First-principles data

Task: estimate the DFT-LDA result for HgSiAsBi (R3m).
Answer: volume 28.0 A^3/atom

Q: What does GGA-PBEsol give for ScSi2NbTe8 (Cm) (-0.75% uniaxial strain along [010])?
A: The volume is 26.7 A^3/atom.